Calculated properties

Formula; Case; Method; Remark; Result
bcc-W(001)/O/bcc-W(001) with an interfacial O areal density of 3.3 nm⁻²; lower layer first, close-packed rows parallel; RPBE; "the same calculation in r2SCAN missed its lab check; an idealized interface"; work of separation (at the weakest cut) 5.52 J/m²
hcp Ti (202̄5)[12̄10] symmetric tilt grain boundary; -; DFT-r2SCAN; "not checked against measurements; r2SCAN puts another bulk phase lower; may depend on the cell's size"; work of separation 3.50 J/m²